{"formula": "rucklidgeite (PbBi2Te4)", "sg": "R-3m", "experiment": "formation enthalpy = -168.5 kJ/mol (298 K)", "xc": "vdW-DF3-opt2", "enthalpy of formation [eV/atom]": -0.28}